Calculations on P-3m1 Ba3MgNb2O9(11-20) on Fm-3m K2PtCl6(110) with r2SCAN+rVV10 with HSE06 band edges yield a valence band offset ΔE$_{v}$ (positive if lower in K$_{2}$PtCl$_{6}$) of 0.963 eV and a conduction band offset ΔE$_{c}$ (positive if lower in K$_{2}$PtCl$_{6}$) of 2.30 eV.
Calculations on MAX-phase Ti$_{2}$AlN (0001) deposited on trigonal Nd$_{2}$O$_{2}$Se (0001) with r2SCAN+rVV10 yield a shortest nearest-neighbor distance across the interface of 1.97 Å and an interface dipole of 2.67 eV.
Calculations on Cmce LaOS(201) on Pm-3m BaSnO3(100) with r2SCAN+rVV10 yield a work per unit area to separate the interface into two free surfaces of 1.57 J m-2, a shortest nearest-neighbor distance across the interface of 1.96 Å and an interface dipole of 0.348 eV.
Calculations on orthorhombic MoO$_{3}$ (100) deposited on c-BN (110) with r2SCAN+rVV10 yield a work per unit area to separate the interface into two free surfaces of 0.530 J m-2, a shortest nearest-neighbor distance across the interface of 1.56 Å and an interface dipole of -0.224 eV.
With r2SCAN+rVV10, we obtain for L12 ThRh$_{3}$ (110) deposited on cubic TlBr (110) (remark: this method failed a lab check: work of separation) a work per unit area to separate the interface into two free surfaces of 1.84 J m-2.
With r2SCAN+rVV10 with HSE06 band edges, we obtain for Im-3m Ta(100) on Fm-3m CaSe(100) (remark: this method failed a lab check: a barrier's change between two metals on one substrate) an n-SBH of 0.275 eV and a p-SBH of 2.57 eV.
Calculations on bcc V (100) deposited on antiperovskite Ti$_{3}$InN (100) with r2SCAN+rVV10 yield a work per unit area to separate the interface into two free surfaces of 5.28 J m-2, a shortest nearest-neighbor distance across the interface of 2.02 Å and a contact potential of 0.208 eV.
With r2SCAN+rVV10, we obtain for tetragonal TaTe$_{4}$ (100) deposited on β′-NbRu (110) a work per unit area to separate the interface into two free surfaces of 1.99 J m-2, a shortest nearest-neighbor distance across the interface of 2.58 Å and a contact potential of 0.326 eV.
Calculations on hexagonal NiSb (0001) on a hexagonal TlInS$_{2}$ (0001) substrate with r2SCAN+rVV10 with HSE06 band edges (remark: this method failed a lab check: a barrier's change between two metals on one substrate) yield an n-SBH of -0.343 eV and a p-SBH of 1.13 eV.
Calculations on pyrite-type PdAs$_{2}$ (100) deposited on cubic AlP (100) with r2SCAN+rVV10 (remark: this method failed a lab check: work of separation) yield a work per unit area to separate the interface into two free surfaces of 1.23 J m-2.
With r2SCAN+rVV10 with HSE06 band edges, we obtain for F-43m AlAs(110) on P63/mmc MoSe2(0001) a valence band offset ΔE$_{v}$ (positive if lower in MoSe$_{2}$) of -0.410 eV and a conduction band offset ΔE$_{c}$ (positive if lower in MoSe$_{2}$) of 0.168 eV.
Calculations on tetragonal Ga$_{4}$GeSb$_{2}$Se (#121) with r2SCAN+rVV10 (remark: the crystal is unstable) yield an energy released on reaction with solid magnesium of 1.80 eV per Mg atom.